Calculated properties

We ran r²SCAN on tetragonal Cd2 Ga1 Na1 S4 (I-42m, tetragonal) and found that its V/N is 24.2 Å^3/atom.
When cubic Br6 Rb2 Se1 (Fm-3m, cubic) is calculated with r2SCAN + spin-orbit coupling, the spin-orbit split-off energy is 0.27 eV, the energy separation of the spin-split valence bands is 0.00 meV, the coefficient α of the SOC-induced valence-band spin splitting is 0.00 eV Å, the energy separation of the spin-split conduction bands is 0.00 meV and the SOC-induced spin-splitting parameter α (conduction band) is 0.00 eV Å.
When tetragonal Co1 Fe4 Zr5 (P4/mmm, tetragonal) is calculated with r²SCAN, the density of states at the Fermi level is 0.51 per eV per atom.
We ran r2SCAN+rVV10 on triclinic KMg₂(HPO₄)(PO₄)·15H₂O (P1, triclinic) and found that its formation energy is -1.42 eV/atom.
When tetragonal Al1 Bi1 Cr1 O6 (P4₂nm, tetragonal) is calculated with r²SCAN, the energy above the hull (EAH) is 158 meV per atom, the cohesive energy of the solid is 4.88 eV/atom, the ρ is 6.71 g/cc and the formation energy with SOC is -1.892 eV/atom.
We ran r²SCAN on Na2PdP2O7 (C2/c) and found that its elastic stiffness constant C11 is 92.4 GPa, its elastic stiffness constant C12 is 32.8 GPa, its elastic stiffness constant C13 is 26.9 GPa, its elastic stiffness constant C22 is 74.8 GPa, its elastic stiffness constant C23 is 34.8 GPa and its elastic stiffness constant C33 is 101 GPa.
When cubic Al1 Fe1 Nb1 Ni1 (F-43m, cubic) is calculated with r²SCAN, the average QTAIM atomic volume of Nb is 13.6 Å³, the average QTAIM atomic volume of Fe is 16.1 Å³, the average QTAIM atomic volume of Ni is 15.6 Å³ and the average QTAIM atomic volume of Al is 7.7 Å³.
We ran r²SCAN on rhombohedral As3 Hf2 K1 O12 (R-3c, rhombohedral) and found that its zz component of the K electric-field-gradient tensor in its principal axis system is -3.15 ×10²¹ V/m², its quadrupole asymmetry parameter for potassium is 0.00, its abs(CQ) for K is 4.59 MHz, its highest pure quadrupole resonance frequency of potassium is 2.30 MHz, its zz component of the Hf electric-field-gradient tensor in its principal axis system is -3.02 ×10²¹ V/m² and its quadrupole asymmetry parameter for hafnium is 0.00.